{"formula": "rhombohedral Al3GaO6", "sg": "R3", "case": "Zn dopant on an Al site (ZnAl) (site 2 of 3), on 1 of 12 sublattice sites", "xc": "vdW-DF-cx", "remark": "doubtful: it includes the strain energy of another functional's geometry", "substitution energy [eV]": 5.9}
{"formula": "monoclinic ScInN2", "sg": "P2/m", "case": "S dopant on a N site (SN) (site 3 of 4), on 1 of 12 sublattice sites", "xc": "DFT-LDA", "remark": "doubtful: it includes the strain energy of another functional's geometry", "substitution energy [eV]": 1.8}
{"formula": "full-Heusler Co2ZrGa", "sg": "Fm-3m", "case": "Pb substituting for Ga, 1 in 8", "xc": "r2SCAN meta-GGA", "substitution energy [eV]": 1.5}
{"formula": "NbMoN2", "sg": "P-6m2", "case": "Ti substituting for Mo, 1 in 9", "xc": "DFT (PBEsol)", "substitution energy [eV]": -4.1}
{"formula": "trigonal Hf2ZrS6", "sg": "P-3m1", "case": "As dopant on a S site (AsS) (site 1 of 3), on 1 of 24 sublattice sites", "xc": "DFT (PBE)", "remark": "doubtful: it includes the strain energy of another functional's geometry", "substitution energy [eV]": 2.6}
{"formula": "trigonal Sn2GeSeTe2", "sg": "P3m1", "case": "P dopant on a Te site (PTe) (next to 3 Ge and 3 Sn), on 1 of 8 sublattice sites", "xc": "DFT (PBE)", "remark": "doubtful: it includes the strain energy of another functional's geometry", "substitution energy [eV]": 0.7}
{"formula": "Ge-III", "case": "Si substitutional (SiGe) (site 1 of 2), on 1 of 24 sublattice sites", "xc": "r2SCAN meta-GGA", "remark": "doubtful: it includes the strain energy of another functional's geometry", "substitution energy [eV]": 0.3}
{"formula": "Mn3Se2Te", "sg": "P-3m1", "case": "Cl substituting for Te, 1 in 6", "xc": "DFT (PBEsol)", "remark": "doubtful", "substitution energy [eV]": -0.7}
{"formula": "LaRu2Al2B", "sg": "P4/mmm", "case": "Cu substituting for Ru, 1 in 8", "xc": "SevenNet-l3i5 (machine-learned potential)", "substitution energy [eV]": 1.2}
{"formula": "triclinic Ge3Si5", "sg": "P1", "case": "Bi dopant on a Ge site (BiGe) (site 1 of 3), on 1 of 12 sublattice sites", "xc": "r2SCAN meta-GGA", "remark": "doubtful: it includes the strain energy of another functional's geometry", "substitution energy [eV]": 1.7}
{"formula": "InAlN2", "sg": "R3m", "case": "Se substituting for N (next to 1 Al and 3 In), 1 in 14", "xc": "r2SCAN meta-GGA", "remark": "doubtful", "substitution energy [eV]": 3.1}
{"formula": "omega-phase Ti", "case": "Ta substitutional (TaTi) (11-fold site), on 1 of 36 sublattice sites", "xc": "PET-OMat-S (machine-learned potential)", "substitution energy [eV]": 0.3}
{"formula": "SnPtSSe3", "sg": "P3m1", "case": "As substituting for S, 1 in 4", "xc": "DFT-LDA", "remark": "doubtful: it includes the strain energy of another functional's geometry", "substitution energy [eV]": 1.1}
{"formula": "trigonal WMo3S4Te4", "sg": "P3m1", "case": "Cl dopant on a S site (ClS) (site 3 of 4), on 1 of 16 sublattice sites", "xc": "rVV10", "substitution energy [eV]": 0.7}
{"formula": "orthorhombic ScNbB4", "sg": "Pmmm", "case": "C dopant on a B site (CB) (site 2 of 2), on 1 of 16 sublattice sites", "xc": "DFT (PBE)", "substitution energy [eV]": 1.4}
{"formula": "CaBe2Ge2", "sg": "Cmme", "case": "Ga substituting for Ge (5-fold site), 1 in 12", "xc": "DFT (PBEsol)", "substitution energy [eV]": 0.6}